r2SCAN+rVV10 gives RbCuPuTe3 (No. 63) a hole eff. mass (c direction) of 1.3 mₑ and a hole effective mass along the a axis of 1.6 mₑ.
r2SCAN predicts that CdZnSeS (No. 156) has an electric field gradient (EFG) Vzz at selenium nuclei of -0.40 ×10²¹ V/m², an EFG asymmetry parameter η at the Se site of 0.00, an electric field gradient (EFG) Vzz at sulfur nuclei of 1.43 ×10²¹ V/m², an EFG asymmetry parameter η at the S site of 0.00, a magnitude of CQ(S) of 2.40 MHz and a highest S NQR frequency of 1.20 MHz.
r2SCAN shifted to the HSE06 gap gives MgAl2(AsO4)2(OH)2·8H2O (P-1) a direct absorption edge (α = 1 μm⁻¹) of 6.87 eV, a calculated onset energy in excess of the band gap Eg of 0.57 eV, a direct absorption edge (α = 10 μm⁻¹) of 7.40 eV, a direct optical absorption coefficient α at λ = 589 nm of 0.00 per μm and a limiting efficiency of a 0.5-micrometre-thick solar cell based on the direct absorption spectrum of 0.0 %.
r2SCAN gives Ba6RhN2Cl3 (No. 12) a r2SCAN-calculated gap in the absence of spin-orbit effects of 1.66 eV.
r2SCAN+U gives V2Si2O7 (No. 227) a local magnetic moment on V of 1.58 μ_B.
r2SCAN+U gives K2Cu3P4O12F4 (P21/c) an occupation n_2p per O atom of 5.1, a centroid of the occupied O 2p PDOS (E_VBM = 0) of -2.94 eV, an occupation n_2p per F atom of 5.5 and a centroid of the occupied F 2p PDOS (E_VBM = 0) of -5.43 eV.
r2SCAN predicts that BaMgSn6 (P4/mmm) has an ε2^inter(0.5 eV) of 45, an ε2^inter(0.75 eV) of 28, an ε2^inter(1 eV) of 22, an ε2^inter(1.25 eV) of 20, an ε2^inter(1.5 eV) of 25 and an ε2^inter(2 eV) of 20.
r2SCAN+rVV10 predicts that Cs2U2PuTe6 (C2/m) has an electric field gradient (EFG) Vzz at cesium nuclei of -7.76 ×10²¹ V/m², an EFG asymmetry parameter η at the Cs site of 0.08, a magnitude of CQ(Cs) of 0.643 MHz and a highest Cs NQR frequency of 0.138 MHz.
r2SCAN gives YCuAl11 (C2/m) a 4d-projected local density of states at the Fermi level per eV per yttrium atom of 0.78, a 3d-projected local density of states at the Fermi level per eV per copper atom of 0.13 and a 3p-projected local density of states at the Fermi level per eV per aluminum atom of 0.27.
r2SCAN predicts that Zr4GaSnN2 (No. 187) has a ρλ along the worst axis of 23.3 ×10⁻¹⁶ Ω m².
r2SCAN gives HoNi2P2 (I4/mmm) a formation energy from the elements of -1.10 eV per atom.
r2SCAN+U+rVV10 shifted to the HSE06 gap predicts that CdFe2Br8 (C2/m) has a RI (long-wavelength limit) of 2.02, an optical permittivity ε_opt of 4.09, a real part of the complex refractive index at 589 nm of 2.19, a long-wavelength birefringence of 0.148, a birefringence Δn at 589 nm of 0.235 and an Abbe coefficient of 5.5.